{"formula": "orthorhombic Zr2Al3", "sg": "Cmcm, orthorhombic", "xc": "optB86b-vdW", "D(E) averaged from about 0.2 eV below to about 0.2 eV above E_F [states/eV per atom]": 0.384}
{"formula": "CH2As4", "sg": "P1", "xc": "rev-vdW-DF2", "electron effective mass m* [m₀]": 0.46}
{"formula": "monoclinic C2H6Hg", "sg": "P21/c, monoclinic", "xc": "DFT-LDA", "remark": "doubtful", "hole effective mass m_h* harmonically averaged over directions [m₀]": 2.124}
{"formula": "cubic perovskite KMnCl3", "case": "at 1 gigapascals", "xc": "SCAN", "net magnetic moment μ [μB per atom]": 0.0}
{"formula": "tetragonal GaAl4As5", "sg": "I-4m2, tetragonal", "xc": "SCAN", "hole effective mass m_h* harmonically averaged over directions [m₀]": 0.232}
{"formula": "hexagonal Ti2CoAl3", "sg": "P63/mmc, hexagonal", "xc": "r²SCAN", "formation energy from the elements [eV atom⁻¹]": -0.5}
{"formula": "tetragonal Li2PbSnS2Se2", "sg": "P-42m, tetragonal", "case": "P2 configuration, 67% heteroatomic pairs", "xc": "PBE0", "remark": "doubtful: it includes the strain energy of another functional's geometry", "total-energy difference E − E(ordered C2) [meV/atom]": 10.44}
{"formula": "rhombohedral PtAgSn6", "sg": "R-3, rhombohedral", "xc": "HSE", "D(E) averaged from about 0.2 eV below to about 0.2 eV above E_F [states/eV per atom]": 0.333}
{"formula": "orthorhombic Zr3Sc3Rh4In6", "sg": "Amm2, orthorhombic", "case": "at 16 gigapascals", "xc": "GGA-PBEsol", "D(E) averaged from about 0.4 eV below to about 0.4 eV above E_F [states/eV per atom]": 0.543}
{"formula": "orthorhombic Pb2MgSe3", "sg": "Immm, orthorhombic", "xc": "DD-r2SCANH", "calculated energy gap [eV]": 1.1}
{"formula": "monoclinic C6H4ClNO", "sg": "P21, monoclinic", "case": "under biaxial strain of +2% in the (100) plane", "xc": "r2SCAN+D3(BJ)", "strain energy per atom [meV/atom]": 0.493, "mean biaxial stress (tension positive) [GPa]": 0.300}
{"formula": "rhombohedral SrHfS3", "sg": "R-3, rhombohedral", "xc": "HSE", "onset energy of strong light absorption (abs. coeff. 10/μm) [eV]": 3.634, "589 nm reflectivity [%]": 17.84, "refractive index at a wavelength of 589 nm": 2.463, "extinction coefficient at 589 nm": 0.000, "refractive index at a wavelength of 193 nm": 2.346, "extinction coefficient at 193 nm": 1.080}
{"formula": "monoclinic K2N2Cl", "sg": "C2/m, monoclinic", "xc": "PET-OMAD-S (machine-learned potential)", "lowest optical phonon frequency at Γ (imaginary shown as negative) [cm^-1]": 101.5}
{"formula": "Rh4NiCu5", "sg": "P3m1", "xc": "r²SCAN", "net magnetic moment μ [μB per atom]": 0.2}
{"formula": "Ca2LaNbO6", "sg": "P21/c", "case": "+1% uniaxial strain along [001], other dimensions held", "xc": "r²SCAN", "⟨d_NN⟩ [angstrom]": 2.103, "shortest Nb nearest-neighbour distance [angstrom]": 1.982, "longest Nb–neighbour distance in the first coordination sphere [angstrom]": 2.026}
{"formula": "monoclinic Ga3BN2As2", "sg": "Pm, monoclinic", "xc": "r²SCAN", "calculated energy gap [eV]": 0.0}
{"formula": "trigonal CoCu2", "sg": "P-3m1, trigonal", "xc": "GGA-PBEsol", "net magnetic moment μ [μB per atom]": 0.5}
{"formula": "tetragonal TaNb4", "sg": "I4/m, tetragonal", "xc": "r²SCAN", "cell volume per atom [Å^3/atom]": 18}
{"formula": "tetragonal Hf2SiPTe2", "sg": "P-4m2, tetragonal", "xc": "HSE", "D(E) averaged from about 0.2 eV below to about 0.2 eV above E_F [states/eV per atom]": 0.191}
{"formula": "Rb2TeO4", "sg": "I4/mmm", "xc": "r²SCAN", "formation energy from the elements [eV atom⁻¹]": -1.5}
{"formula": "tetragonal Ba2CaF6", "sg": "I4/mmm, tetragonal", "xc": "PET-MAD-S 1.6 (machine-learned potential)", "second-order elastic constant C11 [GPa]": 130.2, "second-order elastic constant C12 [GPa]": 4.57, "second-order elastic constant C13 [GPa]": 42.96, "second-order elastic constant C33 [GPa]": 48.80, "second-order elastic constant C44 [GPa]": -78.31}
{"formula": "Ba4BiI5", "sg": "Immm", "case": "+3.38% shear strain between [010] and [001]", "xc": "evGW@r2SCAN", "calculated energy gap [eV]": 2.8}
{"formula": "monoclinic FeCoPt6Ni6", "sg": "Cm, monoclinic", "xc": "r²SCAN", "formation energy from the elements [eV atom⁻¹]": -0.1}
{"formula": "tetragonal Gd2Pt5Si2", "sg": "P4/mmm, tetragonal", "xc": "TM", "D(E) averaged from about 0.2 eV below to about 0.2 eV above E_F [states/eV per atom]": 0.384, "spin polarization around the Fermi energy [%]": -4.60, "highest spin moment of any atom [μ_B]": 6.785}